Calculated properties

| Crystal | System | Theory | Remark | log10 of the reaction rate per free site in s⁻¹ from the gas at 1 Torr and 100 °C | log10 of the reaction rate per free site in s⁻¹ from the gas at 1 Torr and 200 °C | log10 of the reaction rate per free site in s⁻¹ from the gas at 1 Torr and 300 °C | log10 of the reaction rate per free site in s⁻¹ from the gas at 1 Torr and 400 °C |
|---|---|---|---|---|---|---|---|
| α-cristobalite SiO₂(101) surface with a single-silanol density of 4.9 nm⁻² | reaction O-SiMe2Cl* + O3 → O-SiMeCl(OOOMe)* (oxidant's insertion; following O-H* + SiMe2Cl2 → O-SiMe2Cl* + HCl; the grafted Si is bonded to one O of the surface), A = 1.63 nm² per surface cell | transition-state theory on rev-vdW-DF2//r²SCAN+rVV10 | not checked against measurements; one determinant describes ozone poorly | -10.5 | -8.0 | -6.3 | -5.1 |